DFT results

aqueous reaction H8N4Si2 (SMILES N[Si]1(N)N[SiH2]N1) + H2O → Si(OH)(NH2)2(NHSiH2NH2), undissociated species, c = 1 mol/L, pure H2O as implicit solvent only | ωB97M-V/C-PCM//B3LYP-D4 (remark: checked against only a few measurements) | Gibbs free energy of reaction at 25 °C -89.8 kJ mol⁻¹
Mo((CH3)3CNH2)(NH) adsorbed on Mo/N-terminated β-Mo2N(001) | rev-vdW-DF2 (remark: this method missed its lab check) | formation energy (reference phases: Mo(s), CH$_4$(g), NH$_3$(g), H$_2$(g)) 1.89 eV
bare TiN(100), C atom (bonded to 3 H and N; one of 6 alike) of intact adsorbed ZrCp(NMe2)3, coverage 0.86 per nm² | r2SCAN on r2SCAN+rVV10 geometries | C Bader charge (ground state) 0.42 e | Q$_{Bader}$ of C (final state, incl. core-hole charge) -0.76 e | Bader electrons gained by the adsorbate upon core-hole creation (overestimates the charge transfer) 0.68 | difference between the highest and lowest initial-state C 1s shifts of like atoms 0.23 eV
2H-WSe$_2$, Si atom occupying a Se lattice site (Si$_\text{Se}$) | r2SCAN+rVV10 with HSE06 band edges | highest stable charge q 0.00 e
zinc-blende AlP, Co interstitial (Co$_\text{i}$) | r2SCAN with HSE06 band edges (remark: a lower state may be missing) | lower end of the stable charge-state range -1 e
amorphous Si$_3$N$_4$ with 4.3×10¹⁴ cm⁻² NH$_2$ and 4.3×10¹⁴ cm⁻² NH, reaction [C2H3O2]* + TiCl4 → Cl* + [C2H3O2]TiCl3 at a full inhibitor layer of acetic acid (bound by AcOH + NH2* → C2H3O2* + NH3; 4.3 per nm²), at a gas pressure of 10 Pa, in a 1.16 nm² simulation cell | transition-state theory on rev-vdW-DF2//r2SCAN+rVV10 (remark: not checked against measurements; its edge-sharing tetrahedra may be unusually reactive; one patch of a glass that a learned potential made; the slab has a lower form; with estimated vibrations) | log10 of the site-normalized net reaction rate in s⁻¹ at 150 °C, with competing channels neglected -8.6 | log10 of the site-normalized net reaction rate in s⁻¹ at 250 °C, with competing channels neglected -7.1 | log10 of the site-normalized net reaction rate in s⁻¹ at 350 °C, with competing channels neglected -6.0
clean W(110), (cyclopentadienyl)tris(dimethylamido)hafnium adsorbed on a full inhibitor layer of butanal (bound by butanal → C4H7O* + ½ H2; 4.0 per nm²), less one molecule per cell,, at a gas pressure of 10 Pa, in a 1.48 nm² simulation cell | transition-state theory on optB88-vdW//r2SCAN+rVV10 (remark: not checked against measurements; with estimated vibrations) | log10(θ) at adsorption-desorption equilibrium for the intact molecule, 250 °C, reactions ignored -5.1
Y/Ta-substituted CaTiO$_3$ in the perovskite structure (1 Ti-site Y and 1 Ti-site Ta per 8 f.u.), most favorable arrangement found, cell and ions relaxed, space group P1, referred to pseudo-cubic axes a ≤ b ≤ c | PBEsol (remark: the same calculation in r2SCAN+rVV10 missed its lab check; the cell is polar, so this may be a frozen ferroelectric's response) | soft-mode frequency ω$_s$ in the a direction 60 1/cm | soft-mode wavenumber along b 67 1/cm | polar soft-mode frequency ω$_{SM}$ along c 75 1/cm | a-axis soft-mode contribution normalized to the a-axis ionic dielectric constant 0.49 | Δε$_{soft}$/ε$_{ion}$ along b 0.17 | soft-mode fraction of the ionic dielectric constant along c 0.30
amorphous HfO$_2$ with a surface OH concentration of 6.7 per nm², reaction O-H* + AlMe2(OiPr) → O-AlMe(OiPr)* + CH4 (first ligand exchange), 1.19 nm² simulation cell | r2SCAN+rVV10 (remark: this method missed its lab check on barriers; one patch of a glass that a learned potential made) | activation energy with respect to the adsorbed reactant 0.73 eV | transition-state energy relative to the separated reactants -1.82 eV | reverse activation energy from the adsorbed products 1.72 eV
the gas-phase reaction CHCCHCO → CHCCH + CO | r2SCAN+rVV10//PBE0-D3(BJ) (remark: not checked against measurements) | ΔH_298K of reaction 223.6 kJ mol⁻¹
Ni(CH$_2$CHCH$_2$) on Si-terminated NiSi$_2$(111) | optB88-vdW//rev-vdW-DF2 (remark: the same calculation in rev-vdW-DF2 missed its lab check) | formation energy referenced to solid Ni and gas-phase CH$_4$ and H$_2$ 1.66 eV
non-crystalline In–Ga–Zn oxide with [In]:[Ga]:[Zn] = 3:2:1, In atom (neighbours O at 2.12, 2.12, 2.14, 2.14 and 2.16 Å; nearest metal Zn at 3.07 Å; 2.2 Å from the defect) at an O vacancy (charge +2; the missing O was bonded to 2 In and 1 Ga; nearest metals In at 2.2 Å, Ga at 2.3 Å, In at 2.6 Å, In at 3.0 Å and Ga at 3.4 Å) | r2SCAN ΔSCF (remark: not checked against measurements; a learned potential made the glass; without the cell's charged background, about 0.2 eV higher per unit of positive charge) | XPS chemical shift ΔE$_b$ of the In 3d level relative to its mean in the defect-free film 0.33 eV
dehydrated surface of amorphous SiO$_2$ bearing strained, exposed Si centers and 1.4 free OH groups per square nanometer, BCl3 adsorbed, at a gas pressure of 10 Pa, in a 1.45 nm² simulation cell | transition-state theory on ωB97M-V//r2SCAN+rVV10 (remark: not checked against measurements; one patch of a glass that a learned potential made; the slab has a lower form) | log10(θ) at adsorption-desorption equilibrium for the intact molecule, 250 °C, reactions ignored -7.0
gas-phase dissociative electron attachment e⁻ + AuMe(PMe3) → Au(PMe3)⁻ (as loosely held pieces) + CH3 | PBE0-D3(BJ)//ωB97X-D3(BJ) (remark: not checked against measurements) | thermodynamic threshold energy at 0 K 2.12 eV
monoclinic ZrO$_2$, N interstitial (N$_\text{i}$), charge 0, spin 1/2, about C1 symmetry, nucleus: Zr with 7 O at 2.05 to 2.35 Å and 1 N at 2.74 Å, 2.74 Å from the atom with the most spin | PBEsol on HSE06 geometries (remark: this charge is never the stable one; the isotropic part lacks core polarization) | b(⁹¹Zr) (axial hf coupling, A∥ = a + 2b) -0.71 MHz
Ta substituting for Co at the Σ11 (113)[1-10] symmetric tilt grain boundary in fluorite CoSi2, 1.07 solute atoms per nm² | r2SCAN + Landauer transport (remark: this method missed its lab check on pure metals' clean boundaries; may not be converged) | increase in resistance-area product over the clean boundary 0.39 fΩ m² | RA product 2.37 fΩ m² | electron reflection coefficient R (mean) 65.5 % | areal Landauer conductance 0.2762 ×10¹⁵ S/m²
Nd-substituted polar orthorhombic ZrO$_2$ with Nd on 6.25% of cation sites and 1.56% of the O sites vacant to compensate it, (111) film, 0% biaxial strain, Zr$_{30}$Nd$_2$O$_{63}$ SQS cell, single domain, axis 1 = long axis, axis 3 ∥ P (fluorite reference) | LDA (remark: not checked against measurements) | 33 component of the piezoelectric stress tensor e -1.80 C/m2 | 31 component of the piezoelectric stress tensor e -0.94 C/m2 | 32 component of the piezoelectric stress tensor e -1.69 C/m2 | 15 component of the piezoelectric stress tensor e -0.13 C/m2 | 24 component of the piezoelectric stress tensor e 0.78 C/m2
an O vacancy in amorphous In-Ga-Zn oxide (In:Ga:Zn = 5:1:3), 168-atom sample no. 1 | HISS + transition-state theory with r2SCAN prefactors (remark: a learned potential made the glass; not checked against measurements; a lower path may be missing) | Arrhenius E$_a$ of defect diffusivity D, charge +2, 100–400 °C 1.28 eV | log10 of the diffusion prefactor in cm²/s (charge +2, 100 to 400 °C) -2.9
amorphous In-Ga-Zn oxide (In:Ga:Zn = 2:1:1), In atom (bonded to 5 O; 2.90 Å from the defect) at interstitial H (charge -1; as H on metal; nearest metals Ga at 1.5 Å, In at 2.3 Å, In at 2.9 Å, In at 3.1 Å and In at 3.3 Å) | r2SCAN (remark: such values missed their lab check, which had only other elements; a learned potential made the glass; usually not the lowest form at this charge; includes a lasting rearrangement of the glass) | C_Q(¹¹⁵In) 217 MHz | electric field gradient asymmetry parameter 0.52
monoclinic ZnGaInO$_4$ (P2/m), F interstitial (F$_\text{i}$), Ga and Zn ordered in rows, charge +2, spin 3/2, about Cs symmetry, nucleus: Zn with 5 O at 1.95 to 2.24 Å, 4.98 Å from the atom with the most spin, mean of 2 alike | HSE06 (remark: the isotropic part lacks core polarization) | ⁶⁷Zn HFC tensor eigenvalue of least magnitude -7.57 MHz | ⁶⁷Zn principal hyperfine coupling constant (intermediate in magnitude) -8.74 MHz | largest-magnitude principal value of the ⁶⁷Zn hyperfine tensor -9.50 MHz
amorphous Al2O3 with 7.2 OH per nm², C atom (bonded to H, O and C) of intact adsorbed MeCHO, coverage 0.90 per nm² | r2SCAN+rVV10 (remark: one small patch, and a learned potential made the glass; the surface is metastable, as it has a lower form; at best metastable, as a reacted form is lower) | carbon–hydrogen bond length 1.10 Å | carbon–oxygen bond length 1.23 Å | C–C bond length 1.47 Å | z coordinate relative to the highest non-hydrogen atom of the slab without adsorbate 0.7 Å
AlCpCl2 adsorbed on Al/Ir-terminated IrAl(110) | detailed balance with unit sticking on rev-vdW-DF2 (remark: this method missed its lab check on binding energies) | log10 of the thermal desorption rate constant k$_{des}$ in s⁻¹ at 200 °C -13.7 | log10 of the thermal desorption rate constant k$_{des}$ in s⁻¹ at 300 °C -7.9 | log10 of the thermal desorption rate constant k$_{des}$ in s⁻¹ at 400 °C -3.9
tin-doped HfO$_2$, monoclinic P21/c polymorph, 6.25% cation-site doping, lattice-matched to the polar phase's (111) plane under +2% biaxial strain, own minimum-energy orientation, cation disorder from a single Hf$_{30}$Sn$_2$O$_{64}$ SQS | HSE06 on r2SCAN+rVV10 geometries (remark: not checked against measurements) | calculated band gap (counting any defect levels) 5.63 eV
the gas-phase reaction IrHF2 → IrF + HF | ωB97M(2)//PBE0-D3(BJ) (remark: not checked against measurements; the saddle lies below the separated products) | Δ‡H at 298 K (one step) 154.5 kJ mol⁻¹